Simulation summary

Task: estimate the transition-state theory with Eckart tunneling on r2SCAN-D4//ωB97X-D3(BJ) result for the gas-phase reaction Si(CH3)3(NHSi(CH3)3) + SiH(OSiH3)3 → SiH(CH3)3 + Si(CH3)3(NHSi(OSiH3)3) (second reactant: a molecular model of a hydride; surface modeled: silica) (remark: not checked against measurements).
Answer: decadic logarithm of the reaction rate constant in cm³ per molecule per second at 100 °C in the high-pressure limit -35.9, decadic logarithm of the reaction rate constant in cm³ per molecule per second at 200 °C in the high-pressure limit -32.1, decadic logarithm of the reaction rate constant in cm³ per molecule per second at 300 °C in the high-pressure limit -29.6 and decadic logarithm of the reaction rate constant in cm³ per molecule per second at 400 °C in the high-pressure limit -27.8

Task: estimate the transition-state theory with Eckart tunneling on PW6B95-D3(BJ)//ωB97X-D3(BJ) result for the gas-phase ligand exchange Ir(acac)(CO)2 + AlI3 → IrI(CO)2 + Al(acac)I2 (acac: acetylacetonate) (remark: not checked against measurements; in ωB97M-V at 300 °C it's limited by collisions, so only an upper bound; one step's saddle wasn't found in DFT; overstated, as the saddle lies below the reactants).
Answer: decadic logarithm of the reaction rate constant in cm³ per molecule per second at 100 °C in the high-pressure limit -9.8, decadic logarithm of the reaction rate constant in cm³ per molecule per second at 200 °C in the high-pressure limit -9.7, decadic logarithm of the reaction rate constant in cm³ per molecule per second at 300 °C in the high-pressure limit -9.7 and decadic logarithm of the reaction rate constant in cm³ per molecule per second at 400 °C in the high-pressure limit -10.0

Q: What does transition-state theory with Eckart tunneling on CCSD(T)//ωB97X-D3(BJ) give for the gas-phase silylation reaction CuI + Si2H6 → Cu(SiH3) + SiH3I (remark: not checked against measurements; overstated, as the saddle lies below the reactants; its basis overbinds saddles with such heavy atoms, so the barrier is probably too low)?
A: The decadic logarithm of the reaction rate constant in cm³ per molecule per second at 100 °C in the high-pressure limit is -13.5, the decadic logarithm of the reaction rate constant in cm³ per molecule per second at 200 °C in the high-pressure limit is -12.6, the decadic logarithm of the reaction rate constant in cm³ per molecule per second at 300 °C in the high-pressure limit is -12.3 and the decadic logarithm of the reaction rate constant in cm³ per molecule per second at 400 °C in the high-pressure limit is -12.3.

Q: What does transition-state theory with Eckart tunneling on PW6B95-D3(BJ)//ωB97X-D3(BJ) give for the gas-phase insertion NbH3Cp2 + SiH2 → NbH2(SiH3)Cp2 (remark: the same calculation in ωB97M-V missed its lab check on rates; in ωB97M-V at 300 °C it's limited by collisions, so only an upper bound; overstated, as the saddle lies below the reactants; may be far slower at low pressure)?
A: The decadic logarithm of the reaction rate constant in cm³ per molecule per second at 100 °C in the high-pressure limit is -9.4, the decadic logarithm of the reaction rate constant in cm³ per molecule per second at 200 °C in the high-pressure limit is -9.3, the decadic logarithm of the reaction rate constant in cm³ per molecule per second at 300 °C in the high-pressure limit is -9.3 and the decadic logarithm of the reaction rate constant in cm³ per molecule per second at 400 °C in the high-pressure limit is -9.2.

Q: What does transition-state theory with Eckart tunneling on PBE0-D3(BJ)//ωB97X-D3(BJ) give for the gas-phase reaction between ZrF4 and atomic H yielding ZrF3 and HF by abstraction (remark: not checked against measurements)?
A: The decadic logarithm of the reaction rate constant in cm³ per molecule per second at 100 °C in the high-pressure limit is -22.1, the decadic logarithm of the reaction rate constant in cm³ per molecule per second at 200 °C in the high-pressure limit is -19.5, the decadic logarithm of the reaction rate constant in cm³ per molecule per second at 300 °C in the high-pressure limit is -17.8 and the decadic logarithm of the reaction rate constant in cm³ per molecule per second at 400 °C in the high-pressure limit is -16.6.

Q: What does transition-state theory with Eckart tunneling on PW6B95-D3(BJ)//ωB97X-D3(BJ) give for the homogeneous gas-phase protolytic reaction between Zn(C2H5)2 and HCl producing Zn(C2H5)Cl and C2H6 (remark: the same calculation in ωB97M-V missed its lab check on rates)?
A: The decadic logarithm of the reaction rate constant in cm³ per molecule per second at 100 °C in the high-pressure limit is -16.1, the decadic logarithm of the reaction rate constant in cm³ per molecule per second at 200 °C in the high-pressure limit is -15.5, the decadic logarithm of the reaction rate constant in cm³ per molecule per second at 300 °C in the high-pressure limit is -15.1 and the decadic logarithm of the reaction rate constant in cm³ per molecule per second at 400 °C in the high-pressure limit is -14.8.

Q: What does transition-state theory with Eckart tunneling on PBE0-D3(BJ)//ωB97X-D3(BJ) give for the oxidative addition reaction Rh(CH2CHCH2)(CO)2 + HCl → RhH(CH2CHCH2)Cl(CO)2 in the gas phase (remark: the same calculation in ωB97M-V missed its lab check on rates; may be far slower at low pressure)?
A: The decadic logarithm of the reaction rate constant in cm³ per molecule per second at 100 °C in the high-pressure limit is -20.8, the decadic logarithm of the reaction rate constant in cm³ per molecule per second at 200 °C in the high-pressure limit is -19.2, the decadic logarithm of the reaction rate constant in cm³ per molecule per second at 300 °C in the high-pressure limit is -18.1 and the decadic logarithm of the reaction rate constant in cm³ per molecule per second at 400 °C in the high-pressure limit is -17.3.

Q: What does transition-state theory with Eckart tunneling on PBE0-D3(BJ)//ωB97X-D3(BJ) give for MoO2Br2 + Zn(C2H5)2 → MoO2(C2H5)Br + Zn(C2H5)Br (gas-phase ligand exchange) (remark: not checked against measurements)?
A: The decadic logarithm of the reaction rate constant in cm³ per molecule per second at 100 °C in the high-pressure limit is -16.6, the decadic logarithm of the reaction rate constant in cm³ per molecule per second at 200 °C in the high-pressure limit is -16.5, the decadic logarithm of the reaction rate constant in cm³ per molecule per second at 300 °C in the high-pressure limit is -16.4 and the decadic logarithm of the reaction rate constant in cm³ per molecule per second at 400 °C in the high-pressure limit is -16.4.

Q: What does transition-state theory with Eckart tunneling on CCSD(T)//ωB97X-D3(BJ) give for the gas-phase addition VOCl3 + CH3OH → V(CH3O)(OH)Cl3 (remark: not checked against measurements; may be far slower at low pressure; its basis overbinds saddles with such heavy atoms, so the barrier is probably too low)?
A: The decadic logarithm of the reaction rate constant in cm³ per molecule per second at 100 °C in the high-pressure limit is -32.2, the decadic logarithm of the reaction rate constant in cm³ per molecule per second at 200 °C in the high-pressure limit is -28.5, the decadic logarithm of the reaction rate constant in cm³ per molecule per second at 300 °C in the high-pressure limit is -26.0 and the decadic logarithm of the reaction rate constant in cm³ per molecule per second at 400 °C in the high-pressure limit is -24.3.

Task: estimate the transition-state theory with Eckart tunneling on PW6B95-D3(BJ)//ωB97X-D3(BJ) result for the gas-phase abstraction reaction of IrH(CO)4 with CH3 to give Ir(CO)4 and CH4 (remark: not checked against measurements; strong spin-orbit coupling is left out).
Answer: decadic logarithm of the reaction rate constant in cm³ per molecule per second at 100 °C in the high-pressure limit -12.8, decadic logarithm of the reaction rate constant in cm³ per molecule per second at 200 °C in the high-pressure limit -12.8, decadic logarithm of the reaction rate constant in cm³ per molecule per second at 300 °C in the high-pressure limit -12.7 and decadic logarithm of the reaction rate constant in cm³ per molecule per second at 400 °C in the high-pressure limit -12.7

Q: What does transition-state theory with Eckart tunneling on PW6B95-D3(BJ)//ωB97X-D3(BJ) give for the gas-phase reaction Ru(dmpd)2 + Si(NH2)4 → Ru(NHSi(NH2)3)(dmpd) + Hdmpd (second reactant: a molecular model of an amino group; surface modeled: silicon nitride; Hdmpd: 2,4-dimethyl-1,3-pentadiene, dmpd: 2,4-dimethylpentadienyl) (remark: not checked against measurements)?
A: The decadic logarithm of the reaction rate constant in cm³ per molecule per second at 100 °C in the high-pressure limit is -27.5, the decadic logarithm of the reaction rate constant in cm³ per molecule per second at 200 °C in the high-pressure limit is -25.0, the decadic logarithm of the reaction rate constant in cm³ per molecule per second at 300 °C in the high-pressure limit is -23.4 and the decadic logarithm of the reaction rate constant in cm³ per molecule per second at 400 °C in the high-pressure limit is -22.2.

Q: What does transition-state theory with Eckart tunneling on PBE0-D3(BJ)//ωB97X-D3(BJ) give for the gas-phase abstraction SiCl4 + CH3 → SiCl3 + CH3Cl?
A: The decadic logarithm of the reaction rate constant in cm³ per molecule per second at 100 °C in the high-pressure limit is -27.4, the decadic logarithm of the reaction rate constant in cm³ per molecule per second at 200 °C in the high-pressure limit is -24.1, the decadic logarithm of the reaction rate constant in cm³ per molecule per second at 300 °C in the high-pressure limit is -22.0 and the decadic logarithm of the reaction rate constant in cm³ per molecule per second at 400 °C in the high-pressure limit is -20.5.

Task: estimate the transition-state theory with Eckart tunneling on PBE0-D3(BJ)//ωB97X-D3(BJ) result for the gas-phase ligand redistribution reaction Si(CH3)3(N(CH3)2) + Zn(C2H5)2 → Si(CH2CH3)(CH3)2(N(CH3)2) + Zn(C2H5)(CH3) (remark: not checked against measurements).
Answer: decadic logarithm of the reaction rate constant in cm³ per molecule per second at 100 °C in the high-pressure limit -39.2, decadic logarithm of the reaction rate constant in cm³ per molecule per second at 200 °C in the high-pressure limit -34.6, decadic logarithm of the reaction rate constant in cm³ per molecule per second at 300 °C in the high-pressure limit -31.6 and decadic logarithm of the reaction rate constant in cm³ per molecule per second at 400 °C in the high-pressure limit -29.5

Q: What does transition-state theory with Eckart tunneling on ωB97M-V//ωB97X-D3(BJ) give for RhCl(PF3)2 + Zn(C2H5)2 → Rh(C2H5)(PF3)2 + Zn(C2H5)Cl (gas-phase ligand exchange) (remark: not checked against measurements; overstated, as the saddle lies below the reactants)?
A: The decadic logarithm of the reaction rate constant in cm³ per molecule per second at 100 °C in the high-pressure limit is -9.6, the decadic logarithm of the reaction rate constant in cm³ per molecule per second at 200 °C in the high-pressure limit is -9.8, the decadic logarithm of the reaction rate constant in cm³ per molecule per second at 300 °C in the high-pressure limit is -10.7 and the decadic logarithm of the reaction rate constant in cm³ per molecule per second at 400 °C in the high-pressure limit is -11.6.

Task: estimate the transition-state theory with Eckart tunneling on PW6B95-D3(BJ)//ωB97X-D3(BJ) result for WCl5 + SiH2Cl2 → WHCl4 + SiHCl3 (gas-phase ligand exchange) (remark: not checked against measurements; strong spin-orbit coupling is left out).
Answer: decadic logarithm of the reaction rate constant in cm³ per molecule per second at 100 °C in the high-pressure limit -22.2, decadic logarithm of the reaction rate constant in cm³ per molecule per second at 200 °C in the high-pressure limit -20.7, decadic logarithm of the reaction rate constant in cm³ per molecule per second at 300 °C in the high-pressure limit -19.7 and decadic logarithm of the reaction rate constant in cm³ per molecule per second at 400 °C in the high-pressure limit -19.0

Q: What does transition-state theory with Eckart tunneling on PW6B95-D3(BJ)//ωB97X-D3(BJ) give for the gas-phase ligand exchange AlH(CH3)2 + SiH2I2 → Al(CH3)2I + SiH3I (remark: not checked against measurements; overstated, as the saddle lies below the reactants)?
A: The decadic logarithm of the reaction rate constant in cm³ per molecule per second at 100 °C in the high-pressure limit is -13.4, the decadic logarithm of the reaction rate constant in cm³ per molecule per second at 200 °C in the high-pressure limit is -13.7, the decadic logarithm of the reaction rate constant in cm³ per molecule per second at 300 °C in the high-pressure limit is -13.9 and the decadic logarithm of the reaction rate constant in cm³ per molecule per second at 400 °C in the high-pressure limit is -14.0.